We ran r²SCAN+rVV10 on Cs$_{2}$NbBr$_{4}$F$_{2}$ (C2/m) and found that its distance to the next valence band of its spin is 1.55 eV.
When Na$_{3}$La$_{2}$PuSe$_{6}$ (C2/m) is calculated with r²SCAN+rVV10, the distance to the next valence band of its spin is 0.09 eV and the distance to the valence top of the other spin is 1.04 eV.
We ran r²SCAN+U+rVV10 on PbCdMn$_{2}$Br$_{8}$ (P2/m) and found that its distance to the next valence band of its spin is 0.10 eV.
We ran DFT (r2SCAN) on Na$_{3}$AgNp$_{3}$S$_{8}$ (R$\bar{3}$m) and found that its distance to the next valence band of its spin is 0.00 eV.
We ran DFT (r2SCAN) on AgCrS$_{2}$ (R$\bar{3}$m) and found that its distance to the next valence band of its spin is 0.00 eV.
When Cu2ErGaO7Sr2 (Ima2) is calculated with DFT (r2SCAN), the distance to the next valence band of its spin is 0.00 eV.
We ran r²SCAN+U on NaBaVF6 (P312) and found that its distance to the next valence band of its spin is 0.00 eV.
We ran r²SCAN+U on ZnFeGeO4 (P4122) and found that its distance to the next valence band of its spin is 0.00 eV.
We ran r²SCAN+U on PbCuCoF$_{6}$ (C2/c) and found that its distance to the next valence band of its spin is 0.00 eV.
We ran DFT (r2SCAN) on NaCuPO$_{4}$ (P2$_{1}$/c) and found that its distance to the next valence band of its spin is 0.58 eV.
We ran DFT (r2SCAN) on RbK2RuO4 (I-4) and found that its distance to the next valence band of its spin is 0.23 eV.
We ran DFT (r2SCAN) on Ca3Th2PuN6 (C2/m) and found that its distance to the next valence band of its spin is 0.02 eV.